First-principles data

one-shot HSE06 on r2SCAN+rVV10 orbitals and geometries run on a free-standing (11-20) film of 6 cation layers cut from α (corundum, R-3c) Al2O3, indexed on a 4.8 × 4.8 × 13.0 Å cell, bare (remark: not checked against measurements; the k-mesh can miss a band edge) finished: electron affinity (from the bulk band edge, mean of both faces) = 1.50 eV
r2SCAN+rVV10 run on unsupported 3-cation-layer Hf0.5Zr0.5O2 (-111) slab cleaved from the monoclinic P21/c phase, Hf and Zr in alternate planes, with 4 × (O replaced by 2 F) on each face per 44 Å² cell (remark: not checked against measurements; the k-mesh can miss a band edge) finished: electron affinity (from the bulk band edge, mean of both faces) = 5.49 eV
one-shot HSE06 on r2SCAN+rVV10 orbitals and geometries run on substrate-free ZrO2 film 5 cation layers thick, cut parallel to the (100) plane of the non-polar Pbcn crystal, indexed on a 5.0 × 5.6 × 5.2 Å cell, bare (remark: not checked against measurements; the Pbcn crystal isn't quite a minimum; it may have no barrier to the lower form; only metastable; the k-mesh can miss a band edge) finished: electron affinity (from the bulk band edge, mean of both faces) = 2.30 eV
one-shot HSE06 on r2SCAN+rVV10 orbitals and geometries run on freestanding (011)-oriented HfO2 thin film 8 cation layers thick, cut from the ferroelectric orthorhombic Pca2_1 phase, polar axis c, with 3 H2O taken up on each face per 37 Å² cell (remark: not checked against measurements; sensitive to the arrangement of H; the k-mesh can miss a band edge) finished: electron affinity (from the bulk band edge, polarization's positive face) = -0.09 eV, electron affinity (from the bulk band edge, polarization's negative face) = 2.41 eV
one-shot HSE06 on r2SCAN+rVV10 orbitals and geometries run on free-standing α-PbO2-type (Pbcn) TiO2(001) slab with 2 cation layers, indexed on a 4.5 × 5.5 × 4.9 Å cell, bare (remark: not checked against measurements; the film left that phase as it relaxed, and what it became depends on the search; one-shot gaps come out too wide in this compound; the k-mesh can miss a band edge) finished: electron affinity (mean of both faces) = 3.54 eV, calculated band gap (counting any surface states) = 4.45 eV